| Compound | Symmetry | Case | Functional | Remark | Result |
|---|---|---|---|---|---|
| Zr4TaC4 | I4/m | (100) surface, 7.3 Å film | r²SCAN | - | electronic DOS in a window of about ±0.2 eV centered on the Fermi energy 0.396 states/eV per atom |
| trigonal Pt2AgTe3(0001) | P-3m1 | 15.5 Å slab | r²SCAN | - | electronic DOS in a window of about ±0.2 eV centered on the Fermi energy 0.122 states/eV per atom |
| NbWO4 | I41md | (110) surface, 9.8 Å film | PBEsol | - | electronic DOS in a window of about ±0.2 eV centered on the Fermi energy 0.342 states/eV per atom |
| tetragonal Rb2RuCl4Br2(100) | I4/mmm | 14.2 Å slab | LDA | - | electronic DOS in a window of about ±0.2 eV centered on the Fermi energy 0.703 states/eV per atom; spin polarisation near the Fermi level -99.66 %; maximum spin magnetic moment on a single atom 1.361 μ_B |
| Rh3Pt7 | - | (100) thin film, roughly 14 Å in thickness, corresponding to a {110} face of the cubic parent | SG4 | - | electronic DOS in a window of about ±0.2 eV centered on the Fermi energy 1.867 states/eV per atom |
| LiNi2Si | - | (110) thin film, roughly 10 Å in thickness, outermost Li sites occupied by Cd | rMS-RPBEl | - | electronic DOS in a window of about ±0.2 eV centered on the Fermi energy 0.575 states/eV per atom |
| Mg3ScNi4 | P4/mmm | - | r2SCAN+rVV10 | - | electronic DOS in a window of about ±0.2 eV centered on the Fermi energy 0.578 states/eV per atom |
| tetragonal LaRhPdP2(100) | P4/nmm | 4.2 Å slab | HSE06 | - | electronic DOS in a window of about ±0.2 eV centered on the Fermi energy 0.556 states/eV per atom |
| monoclinic Ag3Al7(110) | C2/m | 5.8 Å slab | HSE06 | doubtful | electronic DOS in a window of about ±0.2 eV centered on the Fermi energy 0.248 states/eV per atom |
| rhombohedral Ni2Se3(10-11) | R-3c | 5.0 Å slab | r2SCAN+rVV10 | - | electronic DOS in a window of about ±0.2 eV centered on the Fermi energy 0.671 states/eV per atom |
| monoclinic SrY2Ni4Ga2 | C2/m | - | PBEsol | - | electronic DOS in a window of about ±0.2 eV centered on the Fermi energy 0.608 states/eV per atom |
| orthorhombic MoAl2(001) | Cmcm | 7.3 Å slab | PBEsol | - | electronic DOS in a window of about ±0.2 eV centered on the Fermi energy 0.781 states/eV per atom |
| Sc2RuSn | P4/mmm | (110) surface, 6.8 Å film | SCAN+rVV10 | doubtful | electronic DOS in a window of about ±0.2 eV centered on the Fermi energy 0.697 states/eV per atom |
| orthorhombic Ba2PdO3(001) | Immm | 6.6 Å slab | PBEsol | - | electronic DOS in a window of about ±0.2 eV centered on the Fermi energy 0.158 states/eV per atom |
| Rh3Ni | Pmmm | (110) surface, 10.8 Å film | r²SCAN | - | electronic DOS in a window of about ±0.2 eV centered on the Fermi energy 1.708 states/eV per atom |
| Au3Ge2 | P-1 | (100) surface, 4.9 Å film | BEEF-vdW | doubtful | electronic DOS in a window of about ±0.2 eV centered on the Fermi energy 0.483 states/eV per atom |
| tetragonal Mg2RhAu(110) | P4/mmm | 13.7 Å slab | HSE06 | - | electronic DOS in a window of about ±0.2 eV centered on the Fermi energy 0.268 states/eV per atom |
| monoclinic Ti4C2O(001) | C2/m | 4.6 Å slab | optB88-vdW | - | electronic DOS in a window of about ±0.2 eV centered on the Fermi energy 0.724 states/eV per atom |
| LaZnAs2 | - | (100) thin film, ~8 Å thick, indexed on the ordered crystal's axes, outermost Zn replaced by Ag | r²SCAN | - | electronic DOS in a window of about ±0.2 eV centered on the Fermi energy 0.504 states/eV per atom |
| monoclinic WPt2Ni2(100) | C2/m | 9.0 Å slab | r²SCAN | - | electronic DOS in a window of about ±0.2 eV centered on the Fermi energy 0.834 states/eV per atom |
| cubic BaAgSi(001) | P2_13 | 13.6 Å slab | LDA | - | electronic DOS in a window of about ±0.2 eV centered on the Fermi energy 0.570 states/eV per atom |
| tetragonal CrAl | P4/nmm | - | PBEsol | - | electronic DOS in a window of about ±0.2 eV centered on the Fermi energy 0.532 states/eV per atom; Fermi velocity averaged over the Fermi surface 3.408 10⁵ m/s |
| orthorhombic Zr5In(100) | Cmmm | 8.8 Å slab | HSE06 | - | electronic DOS in a window of about ±0.2 eV centered on the Fermi energy 0.989 states/eV per atom |
| trigonal ScRu3Sn2(10-10) | P-3m1 | 11.7 Å slab | HSE06 | - | electronic DOS in a window of about ±0.2 eV centered on the Fermi energy 0.331 states/eV per atom |
| tetragonal Nb2Rh3Zn(110) | P4/mmm | 6.1 Å slab | PBEsol | - | electronic DOS in a window of about ±0.2 eV centered on the Fermi energy 0.847 states/eV per atom |
| gallium(II) oxide | - | (110) thin film, roughly 9 Å in thickness, outermost Ga sites occupied by In | PBEsol | doubtful: a missing or small moment may come from starting with too little spin, or none | electronic DOS in a window of about ±0.2 eV centered on the Fermi energy 0.353 states/eV per atom |
| TiSn2 | Fddd | (010) surface, 9.7 Å film | HSE06 | - | electronic DOS in a window of about ±0.2 eV centered on the Fermi energy 0.471 states/eV per atom |
| hexagonal UPt2Sn | P6_3/mmc | - | r²SCAN | - | electronic DOS in a window of about ±0.2 eV centered on the Fermi energy 1.106 states/eV per atom; spin polarisation near the Fermi level 36.64 %; maximum spin magnetic moment on a single atom 1.735 μ_B |
| tetragonal Sc3Ru2Cu(110) | P4/mmm | 4.5 Å slab | vdW-DF-C09 | - | electronic DOS in a window of about ±0.2 eV centered on the Fermi energy 0.892 states/eV per atom |
| hexagonal BaMgCu2(11-20) | P6_3/mmc | 9.0 Å slab | HSE06 | - | electronic DOS in a window of about ±0.2 eV centered on the Fermi energy 0.442 states/eV per atom |
| orthorhombic TiNb2Ge6(001) | C222 | 20.3 Å slab | HISS | - | electronic DOS in a window of about ±0.2 eV centered on the Fermi energy 0.450 states/eV per atom |
| hexagonal MgIn2 | P-62m | - | OFR2 | doubtful | electronic DOS in a window of about ±0.2 eV centered on the Fermi energy 0.477 states/eV per atom |